Simulation summary

## W2Ru (space group Cmmm)
r2SCAN results
D(E) averaged from about 0.2 eV below to about 0.2 eV above EF: 0.766 states/eV per atom

## ordered Sn0.5Si0.5O2 (space group Cmmm)
evGW0@r2SCAN results
computed Eg: 4.87 eV

## ordered Mg0.4Zn0.6Se0.8Te0.2 (space group R3m), under uniaxial strain of -1.2% in the [1-100] direction
SevenNet-l3i5 (machine-learned potential) results
wavenumber of the lowest-lying optical phonon at the Brillouin zone centre (negative if imaginary): 28.22 cm-1

## LaYPd2Ga2 (space group P-3m1)
r2SCAN results
volumetric mass density: 7.509 g/cm^3
avg. NN distance rNN: 2.788 Å
length of lattice vector a: 4.490 Å
unit-cell edge length c: 7.347 Å
average nearest-neighbor distance at the 12-coordinate Y site: 3.056 Å